{"compound": "self-trapped holes (a peroxide at charge +2) in amorphous In-Ga oxide (In:Ga = 1:5)", "system": "Fermi level at the conduction band minimum, against the perfect film", "method": "DD-PBE0", "remark": "a learned potential made the glass; not checked against measurements, and a related check on crystals missed", "standard deviation over sites of the formation energy at the VBM, charge +2 [eV]": 0.31}